DFT results

Formula, Symmetry, Method, Result, observed
wurtzite InP, P63mc, DFT-r2SCAN, energy of formation -0.4 eV per atom, InP (F-43m): formation enthalpy = -88.7 kJ/mol (298 K)
TaPt₃, Pmmn, DFT-r2SCAN, bulk modulus 284 GPa, -
Zr4Zn2O, C2/m, DFT-r2SCAN, "resistivity at 300 K of a square wire 8 nm wide in r2SCAN, with any correction for spin-orbit coupling 54.6 μΩ cm; Drude lifetime of the electrons at 300 K in r2SCAN, with any correction for spin-orbit coupling 4.4 fs; phonon-limited resistivity at 77 K by Ziman's formula in r2SCAN, with any correction for spin-orbit coupling 14.38 μΩ cm; plasma energy in r2SCAN, with any correction for spin-orbit coupling 3.64 eV; rise of the phonon-limited resistivity with temperature at 300 K in r2SCAN, with any correction for spin-orbit coupling 0.360 % per K; ratio of the highest to the lowest resistivity by direction in r2SCAN, with any correction for spin-orbit coupling 3.25", -
Na₂AuAs, Cmcm, DFT-r2SCAN, density 5.92 g/cm³; energy above competing phases -77 meV/atom; cohesive energy 2.70 eV/atom, -